Relaxed structures from a DFT study of the reaction O-H* + SiH3(NiPr2) → O-SiH3* + HNiPr2 (first ligand exchange) on chlorinated α-Al2O3(0001), with 5.1 terminal Cl and 5.1 bridging OH per nm²

They can include metastable forms and reference structures, such as a clean host or a free molecule. Learned potentials proposed many of the starting structures, and made any amorphous part.

A slab (Al56Cl14H16O84Si), relaxed in r2SCAN+rVV10 with the first 49 atoms held:
171
Lattice="12.5758 0 0 -6.2879 10.891 0 0 0 32.5" pbc="T T F"
Cl 7.958 1.451 6
Cl 3.473 2.996 6
Cl -1.035 4.543 6
Cl 7.07 6.114 6
Cl 2.557 7.667 6
Cl -1.926 9.218 6
Cl 6.163 10.778 6.001
H 1.761 1.189 7.833
H 9.84 2.75 7.829
H 5.354 4.301 7.833
H 0.86 5.86 7.831
H -3.632 7.416 7.831
H 4.453 8.972 7.831
H -0.038 10.528 7.832
Al 7.937 1.525 8.087
Al 3.446 3.079 8.087
Al -1.046 4.635 8.087
Al 7.04 6.192 8.087
Al 2.547 7.748 8.087
Al -1.944 9.303 8.087
Al 6.141 10.86 8.087
O 1.212 1.088 8.631
O 9.296 2.645 8.631
O 4.805 4.2 8.631
O 0.312 5.756 8.629
O -4.177 7.312 8.631
O 3.905 8.868 8.629
O -0.585 10.424 8.63
O 10.987 0.624 8.8
O 3.785 1.535 8.829
O 6.496 2.179 8.801
O -0.706 3.09 8.828
O 2.005 3.735 8.8
O 7.377 4.646 8.828
O -2.487 5.291 8.801
O 2.886 6.202 8.827
O 5.598 6.847 8.8
O -1.605 7.758 8.828
O 1.106 8.403 8.801
O 6.479 9.314 8.828
O -3.385 9.959 8.801
O 1.988 10.87 8.827
Al 5.338 1.126 9.641
Al 0.847 2.682 9.64
Al 8.931 4.238 9.641
Al 4.44 5.794 9.639
Al -0.051 7.349 9.64
Al -4.543 8.906 9.641
Al 3.542 10.462 9.64
Al 2.734 0.522 9.985
Al 10.819 2.081 9.989
Al 6.327 3.63 9.984
Al 1.836 5.187 9.988
Al -2.65 6.742 9.99
Al 5.428 8.3 9.982
Al 0.938 9.854 9.985
O 4.306 0.076 10.879
O 6.745 0.541 10.905
O 9.609 0.967 10.92
O -0.186 1.64 10.882
O 2.252 2.101 10.911
O 5.118 2.517 10.919
O 7.904 3.191 10.873
O 10.345 3.668 10.93
O 0.627 4.079 10.934
O 3.411 4.741 10.875
O 5.847 5.212 10.906
O 8.717 5.633 10.929
O -1.083 6.299 10.893
O 1.354 6.767 10.913
O 4.222 7.188 10.913
O 7.003 7.857 10.875
O -3.134 8.324 10.915
O -0.274 8.739 10.927
O 2.512 9.414 10.874
O 4.95 9.885 10.908
O -4.763 10.3 10.921
Al 12.561 0.008 11.732
Al 8.068 1.56 11.724
Al 3.58 3.109 11.734
Al 7.169 6.223 11.728
Al 2.684 7.781 11.726
Al -1.811 9.339 11.737
Al -0.904 4.672 11.778
Al 5.407 1.018 12.242
Al 9.005 4.146 12.25
Al 4.512 5.689 12.237
Al -4.479 8.813 12.235
Al 3.614 10.369 12.242
Al 0.909 2.592 12.25
Al 0.017 7.257 12.254
O 6.731 2.032 13.046
O 7.453 4.736 13.039
O 2.98 6.29 13.033
O 6.563 9.407 13.048
O 8.361 0.062 13.053
O 11.226 0.497 13.066
O 1.088 0.958 13.099
O 3.867 1.618 13.053
O 9.178 2.517 13.097
O -0.618 3.201 13.088
O 2.244 3.598 13.068
O 4.681 4.057 13.098
O -2.245 5.174 13.121
O 0.178 5.634 13.135
O 5.833 6.709 13.06
O 8.256 7.182 13.1
O -1.532 7.831 13.077
O 1.348 8.271 13.066
O 3.793 8.732 13.083
O -3.151 9.813 13.07
O -0.71 10.278 13.103
Al 2.661 0.509 13.994
Al 10.749 2.089 14.009
Al 6.254 3.606 13.992
Al 1.772 5.176 13.982
Al -2.779 6.744 13.988
Al 5.359 8.296 13.986
Al 0.87 9.84 14.021
Al 8.139 1.451 14.311
Al 3.651 3.013 14.337
Al 7.218 6.119 14.323
Al 2.777 7.691 14.312
Al -1.744 9.228 14.337
Al -6.238 10.806 14.326
Al -0.832 4.631 14.436
O 9.688 1.061 15.139
O 8.774 5.687 15.134
O 1.63 6.615 15.127
O 4.319 7.268 15.139
O -4.686 10.386 15.14
O 6.985 0.412 15.177
O 2.494 1.959 15.18
O 5.198 2.587 15.151
O -1.994 3.541 15.224
O 0.737 4.158 15.171
O 6.076 5.066 15.171
O -2.914 8.172 15.191
O -0.2 8.826 15.153
O 5.189 9.745 15.164
O 7.737 3.048 15.257
O -2.115 10.82 15.344
O -0.311 1.496 15.367
O 3.298 4.602 15.361
O 6.877 7.713 15.36
O 2.412 9.267 15.353
O -1.107 6.165 15.716
Al 5.537 1.045 15.895
Al 1.055 2.607 15.902
Al 9.089 4.133 15.878
Al 4.645 5.729 15.896
Al 0.29 7.35 15.93
Al -4.361 8.852 15.888
Al 3.749 10.409 15.882
H 7.253 2.926 16.096
H 2.721 4.506 16.139
H 6.307 7.615 16.144
H 11.734 1.361 16.174
H 1.986 9.015 16.219
H -2.653 10.726 16.151
H -3.245 6.275 17.346
Si -1.796 6.397 17.3
H -1.411 7.797 17.567
Cl 1.237 7.873 17.798
Cl 8.746 3.703 17.923
Cl 5.444 1.052 17.983
Cl 1.051 2.696 17.993
Cl 4.714 5.85 17.981
Cl -4.387 9.017 17.978
Cl 3.911 10.6 17.958
H -1.09 5.447 18.18

A slab (Al56C6Cl14H31NO84Si), relaxed in r2SCAN+rVV10 with the first 49 atoms held:
193
Lattice="12.5758 0 0 -6.2879 10.891 0 0 0 32.5" pbc="T T F"
Cl 7.958 1.451 6
Cl 3.473 2.996 6
Cl -1.035 4.543 6
Cl 7.07 6.114 6
Cl 2.557 7.667 6
Cl -1.926 9.218 6
Cl 6.163 10.778 6.001
H 1.761 1.189 7.833
H 9.84 2.75 7.829
H 5.354 4.301 7.833
H 0.86 5.86 7.831
H -3.632 7.416 7.831
H 4.453 8.972 7.831
H -0.038 10.528 7.832
Al 7.937 1.525 8.087
Al 3.446 3.079 8.087
Al -1.046 4.635 8.087
Al 7.04 6.192 8.087
Al 2.547 7.748 8.087
Al -1.944 9.303 8.087
Al 6.141 10.86 8.087
O 1.212 1.088 8.631
O 9.296 2.645 8.631
O 4.805 4.2 8.631
O 0.312 5.756 8.629
O -4.177 7.312 8.631
O 3.905 8.868 8.629
O -0.585 10.424 8.63
O 10.987 0.624 8.8
O 3.785 1.535 8.829
O 6.496 2.179 8.801
O -0.706 3.09 8.828
O 2.005 3.735 8.8
O 7.377 4.646 8.828
O -2.487 5.291 8.801
O 2.886 6.202 8.827
O 5.598 6.847 8.8
O -1.605 7.758 8.828
O 1.106 8.403 8.801
O 6.479 9.314 8.828
O -3.385 9.959 8.801
O 1.988 10.87 8.827
Al 5.338 1.126 9.641
Al 0.847 2.682 9.64
Al 8.931 4.238 9.641
Al 4.44 5.794 9.639
Al -0.051 7.349 9.64
Al -4.543 8.906 9.641
Al 3.542 10.462 9.64
Al 2.735 0.52 9.986
Al 10.819 2.076 9.985
Al 6.328 3.632 9.987
Al 1.837 5.188 9.985
Al -2.655 6.744 9.986
Al 5.43 8.3 9.986
Al 0.938 9.856 9.985
O 4.307 0.079 10.879
O 6.746 0.546 10.912
O 9.61 0.964 10.923
O -0.184 1.634 10.88
O 2.255 2.102 10.913
O 5.118 2.52 10.924
O 7.901 3.19 10.88
O 10.339 3.658 10.913
O 0.627 4.076 10.923
O 3.41 4.746 10.879
O 5.848 5.214 10.913
O 8.711 5.632 10.924
O -1.082 6.302 10.879
O 1.357 6.769 10.911
O 4.22 7.188 10.922
O 7.002 7.858 10.88
O -3.135 8.326 10.913
O -0.271 8.743 10.923
O 2.511 9.414 10.879
O 4.95 9.881 10.912
O -4.763 10.299 10.924
Al 12.562 0.003 11.737
Al 8.071 1.559 11.736
Al 3.579 3.115 11.736
Al -0.912 4.671 11.736
Al 7.173 6.227 11.737
Al 2.681 7.782 11.735
Al -1.81 9.339 11.736
Al 5.407 1.03 12.244
Al 0.916 2.585 12.245
Al 9.001 4.141 12.245
Al 4.51 5.697 12.244
Al 0.017 7.253 12.244
Al -4.474 8.809 12.245
Al 3.611 10.365 12.244
O 8.36 0.068 13.058
O 11.224 0.488 13.071
O 1.087 0.955 13.104
O 3.868 1.624 13.059
O 6.732 2.043 13.069
O 9.172 2.51 13.103
O -0.623 3.179 13.058
O 2.242 3.6 13.068
O 4.681 4.066 13.103
O 7.462 4.736 13.059
O -2.25 5.155 13.07
O 0.188 5.622 13.101
O 2.971 6.291 13.056
O 5.834 6.711 13.07
O 8.273 7.178 13.104
O -1.522 7.847 13.057
O 1.344 8.267 13.066
O 3.783 8.734 13.103
O 6.563 9.403 13.06
O -3.149 9.823 13.07
O -0.71 10.291 13.101
Al 2.659 0.513 14.002
Al 10.744 2.068 14.001
Al 6.253 3.624 14.002
Al 1.761 5.18 13.998
Al -2.73 6.736 14.002
Al 5.354 8.292 14.002
Al 0.863 9.848 13.998
Al 8.14 1.463 14.335
Al 3.649 3.019 14.336
Al -0.843 4.575 14.336
Al 7.243 6.131 14.338
Al 2.751 7.686 14.333
Al -1.742 9.243 14.334
Al -6.233 10.798 14.337
O -0.19 8.831 15.148
O 6.983 0.412 15.181
O 9.692 1.05 15.157
O 2.492 1.968 15.182
O 5.2 2.606 15.155
O -1.999 3.523 15.183
O 0.709 4.161 15.152
O 6.085 5.08 15.183
O 8.795 5.717 15.157
O 1.594 6.634 15.176
O 4.302 7.273 15.154
O -2.898 8.192 15.181
O 5.185 9.747 15.184
O -4.681 10.385 15.156
O -0.309 1.499 15.36
O 7.773 3.055 15.352
O 3.283 4.61 15.358
O -1.207 6.168 15.358
O 6.877 7.722 15.361
O 2.382 9.277 15.354
O -2.107 10.834 15.357
Al 5.541 1.062 15.896
Al 1.051 2.62 15.899
Al 9.133 4.173 15.899
Al 4.642 5.73 15.898
Al 0.154 7.29 15.891
Al -4.339 8.843 15.9
Al 3.74 10.396 15.898
H 11.721 1.392 16.159
H 7.235 2.946 16.156
H 2.739 4.502 16.158
H -1.749 6.061 16.159
H 6.334 7.612 16.161
H 1.841 9.166 16.156
H -2.649 10.724 16.158
Cl 5.534 1.14 17.985
Cl 1.056 2.716 17.985
Cl 9.108 4.237 17.985
Cl 4.63 5.815 17.986
Cl 0.171 7.389 17.972
Cl -4.334 8.933 17.988
Cl 3.707 10.462 17.987
H 1.736 5.817 19.681
H -1.386 8.832 19.811
H -2.228 6.505 20.394
H 0.983 8.919 20.559
C 1.755 5.449 20.707
H -1.013 10.337 20.657
H 1.031 4.637 20.793
C -1.11 9.258 20.776
H 2.745 5.035 20.906
C 0.201 8.682 21.297
N 0.143 7.217 21.407
H 2.193 7.353 21.547
H -1.929 9.083 21.48
Si -1.35 6.38 21.589
C 1.438 6.571 21.694
H -1.04 4.945 21.786
H 0.64 10.439 22.491
C 0.577 9.356 22.618
H -2.166 6.826 22.756
H 1.542 9.009 22.987
C 1.556 6.068 23.133
H 0.864 5.24 23.307
H 2.566 5.702 23.334
H -0.178 9.141 23.378
H 1.326 6.857 23.849

A slab (Al56C6Cl14H31NO84Si), relaxed in r2SCAN+rVV10 with the first 49 atoms held:
193
Lattice="12.5758 0 0 -6.2879 10.891 0 0 0 32.5" pbc="T T F"
Cl 7.958 1.451 6
Cl 3.473 2.996 6
Cl -1.035 4.543 6
Cl 7.07 6.114 6
Cl 2.557 7.667 6
Cl -1.926 9.218 6
Cl 6.163 10.778 6.001
H 1.761 1.189 7.833
H 9.84 2.75 7.829
H 5.354 4.301 7.833
H 0.86 5.86 7.831
H -3.632 7.416 7.831
H 4.453 8.972 7.831
H -0.038 10.528 7.832
Al 7.937 1.525 8.087
Al 3.446 3.079 8.087
Al -1.046 4.635 8.087
Al 7.04 6.192 8.087
Al 2.547 7.748 8.087
Al -1.944 9.303 8.087
Al 6.141 10.86 8.087
O 1.212 1.088 8.631
O 9.296 2.645 8.631
O 4.805 4.2 8.631
O 0.312 5.756 8.629
O -4.177 7.312 8.631
O 3.905 8.868 8.629
O -0.585 10.424 8.63
O 10.987 0.624 8.8
O 3.785 1.535 8.829
O 6.496 2.179 8.801
O -0.706 3.09 8.828
O 2.005 3.735 8.8
O 7.377 4.646 8.828
O -2.487 5.291 8.801
O 2.886 6.202 8.827
O 5.598 6.847 8.8
O -1.605 7.758 8.828
O 1.106 8.403 8.801
O 6.479 9.314 8.828
O -3.385 9.959 8.801
O 1.988 10.87 8.827
Al 5.338 1.126 9.641
Al 0.847 2.682 9.64
Al 8.931 4.238 9.641
Al 4.44 5.794 9.639
Al -0.051 7.349 9.64
Al -4.543 8.906 9.641
Al 3.542 10.462 9.64
Al 2.734 0.52 9.986
Al 10.819 2.076 9.986
Al 6.328 3.632 9.987
Al 1.837 5.187 9.986
Al -2.655 6.744 9.986
Al 5.43 8.3 9.986
Al 0.938 9.856 9.986
O 4.307 0.079 10.878
O 6.747 0.546 10.911
O 9.61 0.965 10.923
O -0.184 1.634 10.88
O 2.255 2.102 10.912
O 5.118 2.52 10.924
O 7.901 3.191 10.88
O 10.34 3.658 10.914
O 0.627 4.076 10.923
O 3.41 4.745 10.879
O 5.849 5.213 10.913
O 8.712 5.632 10.924
O -1.082 6.302 10.879
O 1.356 6.769 10.911
O 4.221 7.188 10.921
O 7.002 7.858 10.88
O -3.135 8.326 10.912
O -0.271 8.743 10.922
O 2.512 9.414 10.878
O 4.95 9.882 10.912
O -4.763 10.299 10.923
Al 12.562 0.004 11.737
Al 8.071 1.559 11.736
Al 3.579 3.115 11.737
Al -0.911 4.671 11.738
Al 7.173 6.227 11.738
Al 2.682 7.782 11.734
Al -1.81 9.34 11.734
Al 5.407 1.031 12.244
Al 0.916 2.585 12.245
Al 9.001 4.141 12.246
Al 4.511 5.696 12.244
Al 0.018 7.254 12.244
Al -4.474 8.809 12.245
Al 3.611 10.364 12.244
O 8.36 0.067 13.058
O 11.224 0.488 13.07
O 1.087 0.955 13.104
O 3.868 1.624 13.06
O 6.733 2.044 13.069
O 9.172 2.51 13.104
O -0.623 3.18 13.059
O 2.242 3.598 13.068
O 4.682 4.065 13.105
O 7.463 4.736 13.061
O -2.25 5.156 13.073
O 0.188 5.622 13.102
O 2.972 6.291 13.053
O 5.835 6.71 13.07
O 8.273 7.178 13.104
O -1.524 7.846 13.055
O 1.345 8.268 13.065
O 3.784 8.734 13.102
O 6.563 9.403 13.059
O -3.149 9.823 13.069
O -0.71 10.291 13.098
Al 2.659 0.513 14.003
Al 10.744 2.068 14.002
Al 6.253 3.623 14.004
Al 1.763 5.179 13.995
Al -2.731 6.738 14.001
Al 5.355 8.292 14.001
Al 0.861 9.848 13.999
Al 8.141 1.462 14.336
Al 3.65 3.018 14.338
Al -0.842 4.577 14.339
Al 7.242 6.13 14.339
Al 2.754 7.686 14.332
Al -1.744 9.244 14.33
Al -6.233 10.798 14.337
O -0.193 8.832 15.138
O 6.983 0.412 15.181
O 9.692 1.048 15.156
O 2.491 1.968 15.185
O 5.201 2.604 15.159
O -1.998 3.524 15.184
O 0.711 4.161 15.153
O 6.085 5.08 15.186
O 8.796 5.718 15.158
O 1.595 6.631 15.167
O 4.304 7.272 15.154
O -2.897 8.191 15.183
O 5.185 9.747 15.183
O -4.681 10.385 15.155
O -0.31 1.499 15.359
O 7.774 3.055 15.354
O 3.283 4.61 15.355
O -1.2 6.169 15.372
O 6.877 7.723 15.358
O 2.384 9.271 15.361
O -2.108 10.834 15.354
Al 5.541 1.059 15.9
Al 1.048 2.62 15.898
Al 9.134 4.173 15.899
Al 4.64 5.73 15.9
Al 0.163 7.297 15.885
Al -4.34 8.843 15.9
Al 3.74 10.395 15.9
H 11.72 1.39 16.157
H 7.233 2.945 16.156
H 2.736 4.506 16.153
H -1.754 6.068 16.166
H 6.331 7.617 16.157
H 1.853 9.144 16.169
H -2.646 10.721 16.157
Cl 5.525 1.12 17.988
Cl 1.029 2.716 17.987
Cl 9.113 4.233 17.987
Cl 4.605 5.807 17.988
Cl 0.284 7.479 17.957
Cl -4.355 8.929 17.987
Cl 3.727 10.474 17.989
H -2.249 6.686 19.615
H 1.424 5.479 19.778
H -0.962 4.689 19.917
H 1.903 8.355 20.402
H -1.766 8.9 20.417
H 0.586 9.522 20.546
Si -1.835 7.468 20.803
C 1.514 5.352 20.859
C -0.86 4.61 21.001
H 1.854 4.333 21.06
C 1.299 8.919 21.114
H -0.532 3.595 21.231
H 2.284 6.036 21.217
N -0.273 6.999 21.357
H -1.845 4.752 21.453
C 0.163 5.606 21.529
H 1.954 9.6 21.662
H -2.936 7.339 21.805
C 0.57 7.98 22.072
H 0.28 5.419 22.61
H 1.326 7.394 22.605
H -0.956 9.413 22.671
C -0.209 8.761 23.13
H 0.465 9.395 23.71
H -0.72 8.083 23.815

A slab (Al56C6Cl14H31NO84Si), relaxed in r2SCAN+rVV10 with the first 49 atoms held:
193
Lattice="12.5758 0 0 -6.2879 10.891 0 0 0 32.5" pbc="T T F"
Cl 7.958 1.451 6
Cl 3.473 2.996 6
Cl -1.035 4.543 6
Cl 7.07 6.114 6
Cl 2.557 7.667 6
Cl -1.926 9.218 6
Cl 6.163 10.778 6.001
H 1.761 1.189 7.833
H 9.84 2.75 7.829
H 5.354 4.301 7.833
H 0.86 5.86 7.831
H -3.632 7.416 7.831
H 4.453 8.972 7.831
H -0.038 10.528 7.832
Al 7.937 1.525 8.087
Al 3.446 3.079 8.087
Al -1.046 4.635 8.087
Al 7.04 6.192 8.087
Al 2.547 7.748 8.087
Al -1.944 9.303 8.087
Al 6.141 10.86 8.087
O 1.212 1.088 8.631
O 9.296 2.645 8.631
O 4.805 4.2 8.631
O 0.312 5.756 8.629
O -4.177 7.312 8.631
O 3.905 8.868 8.629
O -0.585 10.424 8.63
O 10.987 0.624 8.8
O 3.785 1.535 8.829
O 6.496 2.179 8.801
O -0.706 3.09 8.828
O 2.005 3.735 8.8
O 7.377 4.646 8.828
O -2.487 5.291 8.801
O 2.886 6.202 8.827
O 5.598 6.847 8.8
O -1.605 7.758 8.828
O 1.106 8.403 8.801
O 6.479 9.314 8.828
O -3.385 9.959 8.801
O 1.988 10.87 8.827
Al 5.338 1.126 9.641
Al 0.847 2.682 9.64
Al 8.931 4.238 9.641
Al 4.44 5.794 9.639
Al -0.051 7.349 9.64
Al -4.543 8.906 9.641
Al 3.542 10.462 9.64
Al 2.734 0.52 9.986
Al 10.82 2.076 9.986
Al 6.327 3.632 9.985
Al 1.836 5.189 9.987
Al -2.655 6.743 9.985
Al 5.429 8.3 9.986
Al 0.939 9.855 9.988
O 4.309 0.077 10.88
O 6.746 0.546 10.912
O 9.608 0.963 10.924
O -0.183 1.634 10.878
O 2.255 2.103 10.91
O 5.118 2.52 10.922
O 7.9 3.19 10.877
O 10.339 3.657 10.91
O 0.626 4.077 10.922
O 3.408 4.749 10.879
O 5.846 5.214 10.91
O 8.712 5.631 10.921
O -1.08 6.303 10.879
O 1.36 6.774 10.92
O 4.219 7.188 10.925
O 7.004 7.856 10.876
O -3.133 8.323 10.912
O -0.269 8.743 10.928
O 2.51 9.414 10.884
O 4.948 9.88 10.912
O -4.761 10.299 10.919
Al 12.563 0.001 11.734
Al 8.071 1.561 11.735
Al 3.578 3.116 11.733
Al -0.912 4.672 11.733
Al 7.173 6.225 11.733
Al -1.81 9.337 11.737
Al 2.685 7.785 11.75
Al 5.406 1.028 12.241
Al 0.915 2.584 12.245
Al 9.002 4.139 12.243
Al 4.505 5.699 12.243
Al 0.023 7.255 12.249
Al -4.47 8.806 12.242
Al 3.609 10.369 12.249
O 6.568 9.402 13.044
O 8.351 0.064 13.063
O 11.226 0.491 13.069
O 1.091 0.951 13.097
O 3.868 1.624 13.053
O 6.729 2.042 13.067
O 9.169 2.51 13.099
O -0.624 3.175 13.06
O 2.24 3.602 13.066
O 4.678 4.068 13.098
O 7.46 4.736 13.052
O -2.25 5.152 13.062
O 0.193 5.624 13.102
O 2.971 6.299 13.07
O 5.834 6.71 13.065
O 8.277 7.175 13.102
O -1.516 7.849 13.063
O 1.344 8.275 13.096
O 3.777 8.735 13.109
O -3.146 9.818 13.064
O -0.709 10.29 13.109
Al 2.662 0.508 13.996
Al 10.742 2.066 14.015
Al 6.25 3.626 13.992
Al 1.762 5.184 14.008
Al -2.726 6.73 14.003
Al 5.359 8.289 13.987
Al 0.855 9.857 14.009
Al 8.129 1.467 14.331
Al 3.642 3.018 14.328
Al -0.844 4.57 14.328
Al 7.245 6.129 14.333
Al -1.74 9.237 14.339
Al -6.222 10.799 14.328
Al 2.754 7.703 14.365
O 9.672 1.053 15.136
O 5.197 2.612 15.147
O 0.704 4.161 15.149
O 5.193 9.731 15.145
O 6.976 0.419 15.2
O 2.487 1.965 15.172
O -2.001 3.526 15.184
O 6.085 5.078 15.177
O 8.793 5.714 15.154
O 1.597 6.644 15.203
O 4.312 7.27 15.161
O -2.897 8.189 15.185
O -0.182 8.836 15.179
O -4.675 10.377 15.151
O 7.768 3.059 15.344
O 3.273 4.606 15.349
O -1.22 6.167 15.318
O 6.88 7.718 15.347
O -2.117 10.831 15.332
O -0.303 1.48 15.377
O 2.438 9.297 15.459
Al 5.516 1.067 15.886
Al 1.045 2.617 15.895
Al 9.131 4.17 15.897
Al 4.638 5.718 15.883
Al 0.138 7.275 15.9
Al -4.342 8.837 15.898
Al 3.81 10.443 15.907
H 7.216 2.967 16.14
H -1.736 6.056 16.136
H 6.325 7.618 16.14
H -2.653 10.735 16.14
H 11.795 1.273 16.217
H 2.747 4.479 16.16
H 1.852 9.222 16.236
Cl 10.731 0.057 17.859
Cl 5.298 1.138 17.964
Cl 1.145 2.78 17.979
Cl 9.067 4.224 17.986
Cl 4.6 5.739 17.975
Cl -0.057 7.148 17.98
Cl -4.385 8.896 17.988
H 1.674 9.673 18.236
H 3.323 8.282 19.177
H 7.904 0.904 19.372
Si 1.558 10.334 19.582
H 0.195 9.983 20.07
H 5.13 7.205 20.346
C 3.346 8.393 20.27
H 5.45 8.94 20.266
H 2.718 6.324 20.42
N 2.868 9.768 20.534
H 1.394 7.481 20.577
C 4.793 8.181 20.695
H 9.782 1.505 20.802
C 2.438 7.296 20.836
C 9.356 1.056 21.7
H 8.287 1.287 21.726
H 4.906 8.194 21.781
H 4.411 10.32 21.81
C 3.325 10.446 21.756
H 2.509 7.229 21.922
H 9.811 1.529 22.571
H 1.625 9.921 22.994
C 2.716 9.866 23.035
H 2.995 8.824 23.182
H 3.056 10.428 23.907

A slab (Al56C6Cl14H31NO84Si), relaxed in r2SCAN+rVV10 with the first 49 atoms held:
193
Lattice="12.5758 0 0 -6.2879 10.891 0 0 0 32.5" pbc="T T F"
Cl 7.958 1.451 6
Cl 3.473 2.996 6
Cl -1.035 4.543 6
Cl 7.07 6.114 6
Cl 2.557 7.667 6
Cl -1.926 9.218 6
Cl 6.163 10.778 6.001
H 1.761 1.189 7.833
H 9.84 2.75 7.829
H 5.354 4.301 7.833
H 0.86 5.86 7.831
H -3.632 7.416 7.831
H 4.453 8.972 7.831
H -0.038 10.528 7.832
Al 7.937 1.525 8.087
Al 3.446 3.079 8.087
Al -1.046 4.635 8.087
Al 7.04 6.192 8.087
Al 2.547 7.748 8.087
Al -1.944 9.303 8.087
Al 6.141 10.86 8.087
O 1.212 1.088 8.631
O 9.296 2.645 8.631
O 4.805 4.2 8.631
O 0.312 5.756 8.629
O -4.177 7.312 8.631
O 3.905 8.868 8.629
O -0.585 10.424 8.63
O 10.987 0.624 8.8
O 3.785 1.535 8.829
O 6.496 2.179 8.801
O -0.706 3.09 8.828
O 2.005 3.735 8.8
O 7.378 4.646 8.828
O -2.487 5.291 8.801
O 2.886 6.202 8.827
O 5.598 6.847 8.8
O -1.605 7.758 8.828
O 1.106 8.403 8.801
O 6.479 9.314 8.828
O -3.385 9.958 8.801
O 1.988 10.87 8.827
Al 5.338 1.126 9.641
Al 0.847 2.682 9.64
Al 8.931 4.238 9.641
Al 4.44 5.794 9.639
Al -0.051 7.35 9.64
Al -4.543 8.906 9.64
Al 3.542 10.462 9.64
Al 2.735 0.52 9.987
Al 10.819 2.076 9.986
Al 6.327 3.632 9.985
Al 1.836 5.188 9.986
Al -2.655 6.743 9.986
Al 5.43 8.299 9.986
Al 0.939 9.856 9.986
O 4.308 0.077 10.88
O 6.746 0.546 10.912
O 9.609 0.964 10.923
O -0.183 1.634 10.878
O 2.255 2.102 10.912
O 5.118 2.52 10.923
O 7.9 3.19 10.878
O 10.339 3.657 10.911
O 0.627 4.076 10.922
O 3.409 4.747 10.878
O 5.848 5.214 10.911
O 8.712 5.631 10.923
O -1.081 6.302 10.88
O 1.358 6.771 10.915
O 4.22 7.188 10.923
O 7.004 7.856 10.878
O -3.134 8.324 10.913
O -0.27 8.743 10.925
O 2.51 9.414 10.881
O 4.949 9.881 10.911
O -4.762 10.299 10.921
Al 12.563 0.002 11.735
Al 8.071 1.561 11.735
Al 3.579 3.116 11.735
Al -0.912 4.671 11.735
Al 7.173 6.226 11.736
Al 2.682 7.784 11.741
Al -1.81 9.337 11.738
Al 5.407 1.029 12.244
Al 0.916 2.585 12.244
Al 9.001 4.141 12.244
Al 4.508 5.699 12.244
Al 0.02 7.253 12.247
Al -4.471 8.807 12.244
Al 3.61 10.367 12.246
O 8.355 0.066 13.06
O 11.225 0.489 13.067
O 1.089 0.954 13.101
O 3.868 1.624 13.056
O 6.731 2.043 13.068
O 9.17 2.511 13.099
O -0.623 3.177 13.058
O 2.241 3.6 13.068
O 4.679 4.068 13.099
O 7.461 4.736 13.056
O -2.25 5.154 13.067
O 0.19 5.622 13.104
O 2.97 6.294 13.061
O 5.835 6.711 13.067
O 8.275 7.176 13.105
O -1.518 7.847 13.062
O 1.343 8.27 13.08
O 3.779 8.735 13.104
O 6.566 9.403 13.051
O -3.147 9.821 13.068
O -0.709 10.29 13.107
Al 2.661 0.511 14
Al 10.742 2.067 14.003
Al 6.251 3.626 13.996
Al 1.762 5.181 14.004
Al -2.728 6.733 14.004
Al 5.356 8.29 13.994
Al 0.86 9.851 14.005
Al 8.134 1.465 14.334
Al 3.645 3.02 14.333
Al -0.842 4.572 14.333
Al 7.244 6.13 14.337
Al 2.751 7.692 14.345
Al -1.741 9.24 14.339
Al -6.228 10.798 14.331
O 9.684 1.052 15.142
O 5.199 2.61 15.146
O 6.979 0.416 15.193
O 2.49 1.967 15.179
O -1.999 3.523 15.18
O 0.708 4.16 15.154
O 6.084 5.079 15.179
O 8.794 5.714 15.16
O 1.595 6.639 15.189
O 4.305 7.272 15.154
O -2.898 8.189 15.185
O -0.186 8.831 15.167
O 5.189 9.74 15.162
O -4.678 10.382 15.153
O -1.212 6.165 15.345
O -0.31 1.489 15.367
O 7.771 3.056 15.352
O 3.281 4.611 15.356
O 6.877 7.721 15.355
O 2.402 9.286 15.395
O -2.11 10.832 15.351
Al 5.528 1.069 15.895
Al 1.047 2.616 15.898
Al 9.135 4.168 15.899
Al 4.643 5.728 15.896
Al 0.146 7.28 15.899
Al -4.341 8.841 15.899
Al 3.769 10.415 15.896
H 11.745 1.351 16.181
H 7.226 2.955 16.151
H 2.741 4.496 16.158
H -1.746 6.053 16.151
H 6.328 7.615 16.151
H 1.834 9.186 16.178
H -2.652 10.73 16.153
Cl 5.406 1.189 17.977
Cl 1.064 2.713 17.986
Cl 9.117 4.214 17.988
Cl 4.641 5.807 17.983
Cl 0.078 7.288 17.988
Cl -4.36 8.921 17.988
Cl 4.013 10.644 17.959
H 1.106 9.94 19.218
H 2.664 7.99 19.625
H 8.15 1.279 19.843
H 4.305 8.281 20.207
Si 1.418 10.85 20.354
C 3.315 7.93 20.501
H 5.312 10.638 20.641
H 3.39 6.879 20.791
H 6.415 0.171 21.077
H 0.664 8.295 21.262
N 2.699 10.201 21.29
H 9.798 1.188 21.513
C 2.75 8.773 21.642
C 5.104 10.686 21.71
C 9.941 0.201 21.964
C 1.386 8.249 22.083
H 5.33 9.711 22.147
H 12.072 0.521 22.161
H 1.456 7.204 22.392
H 3.426 8.678 22.498
H 0.992 8.834 22.915
C 9.656 0.335 23.461
H 8.633 0.676 23.629
H 10.339 1.052 23.922
H 3.497 10.272 23.977
